GaHI (space group Immm) was studied in r²SCAN, where its volume equals 31.8 Å³ per atom.

Within PBEsol, Mg3ZnO4 (space group C2/m) is found to have a volume of 9.4 Å³ per atom.

the magnesium lanthanum zirconium oxide MgLa2ZrO6 (space group No. 146) was studied in mBEEF, where its volume equals 13.3 Å³ per atom.

Within PBEsol, Ga2Si2S3O3 (space group P1) is found to have a volume of 15.9 Å³ per atom.

MgZnO2 (space group P63mc) (at 6 GPa) was studied in PBEsol, where its volume equals 11.4 Å³ per atom.

BaHfP2 (space group C2/m) was studied in PET-MAD-S 1.6 (machine-learned potential), where its volume equals 24.5 Å³ per atom.

Within PBEsol, the calcium indium antimonide CaIn4Sb2 (space group No. 166) is found to have a volume of 26.8 Å³ per atom.

Within PBEsol, CdZn2O3 (space group Imm2) is found to have a volume of 13.0 Å³ per atom.